Computed values

Fe$_4$Pt [I4/mmm, No. 139] by EAM (force field) -> min. optical phonon freq. at Γ (imag. as negative) 122.8 cm-1
ordered Sn$_{0.25}$Ge$_{0.75}$S [C2/m, No. 12], (001) biaxial strain, ε = -2% by LDA -> volume per atom 19 A^3/atom